HSE06 predicts that CuIn$_{5}$Se$_{4}$S$_{4}$ (P$\bar{4}$2m) has an energy of formation of -0.64 eV per atom.

r2SCAN+U predicts that Cu$_{5}$O$_{2}$(AsO$_{4}$)$_{2}$ (P$\bar{1}$) has a computed least direct gap of 1.98 eV.

r2SCAN+rVV10 gives Sm2Be2GeO7 (P-421m) a bulk modulus of 167 GPa.

phonons alone in r2SCAN, at 300 K gives Sc$_{5}$CO$_{5}$ (C2/m) a mean free path of electrons at 300 K in r2SCAN of 10.3 nm.

r2SCAN gives a (113) slab of Lu-Co-Ga compound Lu$_{2}$CoGa$_{8}$ (P4/mmm) (without spin polarization) a surface energy of 1.16 J/m².

r2SCAN predicts that ternary skutterudite Ge$_{3}$Ir$_{2}$S$_{3}$ has a computed band gap of 1.19 eV.

r2SCAN+rVV10 gives Li$_{2}$B$_{3}$O$_{4}$F$_{3}$ (P2$_{1}$2$_{1}$2$_{1}$) an energy of formation of -2.85 eV per atom.

r2SCAN gives the Tm-Co-Ga compound Tm$_{2}$Co$_{3}$Ga$_{9}$ (Cmcm) (remark: 4f moments left out) a net moment of 0.00 μB per atom.